Within r2SCAN, yttrium scandium gallium germanide (YScGaGe) (Amm2) is found to have a formation energy per atom of -0.84 eV per atom.
lutetium scandate (LuScO₃) (P6₃/mmc) was studied in r2SCAN, where its hole effective mass in the ab plane equals 2.4 m_0 and its effective hole mass along the crystallographic c axis equals 0.76 m_0.